1. Li2GaAlO4 (space group C2/m, no. 12): HSE06@PBE computed smallest direct gap 6.819 eV
2. tetragonal tungstia (space group P4/ncc, no. 130): DFT-HSE06 computed smallest direct gap 2.166 eV [experiment: WO3 (P21/c): smallest direct gap = 3.5 eV (direct optical gap, photoelectrochemical)]
3. samarium oxide chloride (SmOCl) (space group P4/nmm, no. 129), (110) biaxial strain, ε = -0.8%: PET-OMat-S (machine-learned potential) energy relative to the unstrained cell 1.081 meV/atom, mean in-plane stress, positive in tension -1.226 GPa
4. ordered Mg0.5Hg0.5I2 (space group P-4m2, no. 115), (001) biaxial strain, ε = -1.5%: PBE+D3(BJ) (remark: without LO-TO splitting) top optical phonon 308 cm⁻¹
5. orthorhombic silicon(IV) selenide, (100) biaxial strain, ε = -1.5%: rev-vdW-DF2 mean electron mass 0.55 electron masses
6. alpha-trigermanium tetranitride, (0001) biaxial strain, ε = +0.5%: HSE06@PBE computed band gap 3.86 eV
7. AuAlI4 (space group R-3m, no. 166), at 2 GPa: PBE+D3(BJ) density of states within about 0.2 eV of the Fermi level 0.727 states/eV per atom
8. In4TeSe2S (space group P3m1, no. 156): HSE06@PBE computed smallest direct gap 0.744 eV
9. ZrCrSb2 (space group P-3m1): DFT-PBEsol (remark: not the ground state) density of states within about 0.2 eV of the Fermi level 0.620 states/eV per atom, mean Fermi velocity 3.601 10⁵ m/s, spin polarisation near the Fermi level 24.87 %, largest spin moment on one atom 2.821 μB
10. CdSn3O4, freestanding sheet, uniaxial strain ε_yy = +1%, y in-plane and ⊥ shortest lattice vector: DFT (LDA) (remark: doubtful) electron affinity 2.55 eV
11. Zr2NbCN2 (space group Immm, no. 71), keeping the Ti2NbCN2 lattice: DFT-PBEsol mean distance to the nearest neighbour 2.137 Å, mean distance from the Zr site to its 6 nearest neighbours 2.155 Å
12. Ga2Al3P2As3 (space group R3m, no. 160): PBE+D3(BJ) computed band gap 1.02 eV
13. Ba2SrTi3O9 (space group Pmm2, no. 25), [100]–[001] shear strain: +3%: DFT-PBE (remark: doubtful: the cells may differ in a second way, such as a distortion that only some of them made, so their differences needn't come from the stated change) mean electron mass 0.76 electron masses
14. Mg2SnGeO6 (space group R3, no. 146): DFT-HSE06 computed band gap 4.66 eV
15. AuCu5I6 (space group P3m1, no. 156): DFT (LDA) (remark: doubtful: it includes the strain energy of another functional's geometry) energy of formation -0.32 eV per atom
16. manganese(II) metasilicate (MnSiO3) (space group R-3, no. 148): rigid-ion Morse (force field) bulk modulus 163 GPa [experiment: MnSiO3 (clinopyroxene P21/c): bulk modulus = 102 GPa]